First-principles data

When TaMoSi (space group Cmcm, #63) is calculated with GGA-PBEsol (remark: without LO-TO splitting), the ω_max(Γ) is 461 1/cm.

When Cs2Hg3Zr2S8 (space group P-1) is calculated with GGA-PBEsol (remark: without LO-TO splitting), the ω_max(Γ) is 386 1/cm.